rhombohedral Y3In3TiS8 (R-3m, no. 166) by r2SCAN+SOC (remark: The undoped crystal's own electrons and holes change the coefficient by 10 μV/K or more up to 10¹⁹ per cm³ at 300 K, up to 10¹⁹ at 600 K and up to 10²⁰ at 900 K, and the second set's often at heavier doping and lower temperature too. Those values hang on the gap, and on giving electrons and holes the same relaxation time. r2SCAN usually makes a gap too narrow. HSE06 gives these bands a gap of 0.30 eV) → intrinsic a-axis conductivity normalised by the relaxation time τ at 300 K 0.85 ×10¹⁸ per Ω m s, intrinsic a-axis conductivity normalised by the relaxation time τ at 600 K 2.3 ×10¹⁸ per Ω m s, intrinsic a-axis conductivity normalised by the relaxation time τ at 900 K 4.1 ×10¹⁸ per Ω m s, undoped electrical conductivity over relaxation time along the c axis at 300 K 2.1 ×10¹⁸ per Ω m s, undoped electrical conductivity over relaxation time along the c axis at 600 K 5.4 ×10¹⁸ per Ω m s, undoped electrical conductivity over relaxation time along the c axis at 900 K 10 ×10¹⁸ per Ω m s
hexagonal Na3Y3(BO3)4 (P6_3mc, no. 186) by hybrid DFT (HSE06) → electronic dielectric constant 2.54, index of refraction 1.59, n_max − n_min 0.004, reflectance R (hν < E_g) 0.052, clamped-ion polarisability 24.3 Å³ per formula unit
InAl7N8 (Cm) by DFT (r2SCAN) → hole effective mass in the Fröhlich model 2.8 mₑ, Fröhlich-model mass m* of conduction electrons 0.30 mₑ
monoclinic Mg2NbN3 (C2/c, no. 15) by DFT (r2SCAN) → Mg RMS displacement per axis at 0 K 0.050 Å, Nb RMS displacement per axis at 0 K 0.032 Å, N RMS displacement per axis at 0 K 0.052 Å
MgHgSe2 (Pmn21) by HSE06+SOC → Seebeck coefficient at zero doping and 900 K with 1/τ(E) ∝ DOS(E) -719 μV/K
rhombohedral CsTbS2 (R-3m, no. 166), positive charge carriers (holes) by hybrid DFT (HSE06) → absolute Seebeck coefficient S(T = 300 K) at doping level N = 1e+18 cm⁻³ 570 μV/K, absolute Seebeck coefficient S(T = 300 K) at doping level N = 1e+19 cm⁻³ 373 μV/K, absolute Seebeck coefficient S(T = 300 K) at doping level N = 1e+20 cm⁻³ 187 μV/K, absolute Seebeck coefficient S(T = 300 K) at doping level N = 1e+21 cm⁻³ 67 μV/K
tetragonal SrAg2O4 (I4_1/a, no. 88), at T = 600 K by DFT (r2SCAN) → frequency at which the normalised accumulated lattice thermal conductivity reaches 50% 61 1/cm, frequency at which the normalised accumulated lattice thermal conductivity reaches 90% 122 1/cm
tetragonal AgGaGeS4 (I-4, no. 82) by DFT (r2SCAN) (remark: signs depend on the cell's orientation) → lattice contribution to the linear electro-optic coefficient r41 1.82 pm/V, lattice contribution to the linear electro-optic coefficient r63 0.78 pm/V, lattice contribution to the linear electro-optic coefficient r51 0.20 pm/V, lattice contribution to the linear electro-optic coefficient r13 0.41 pm/V